Simulation summary

amorphous HfO2 with 6.7 OH/nm², reaction O-H* + HfCp(NMe2)3 → O-Hf(C5H5)(NMe2)2* + HNMe2 (HfCp(NMe2)3 = (cyclopentadienyl)tris(dimethylamido)hafnium) at a full inhibitor layer of 1,3-dimethylimidazol-2-ylidene (bound by IMe + H* → C5H9N2*; 0.8 per nm²), surface cell area 1.19 nm² by r²SCAN+rVV10 (remark: one patch of a glass that a learned potential made) => Bader charge of the reacting H atom at the transition state 0.56 e, Bader charge of the reacting Hf atom at the transition state 2.46 e, Bader charge of the reacting N atom at the transition state -1.22 e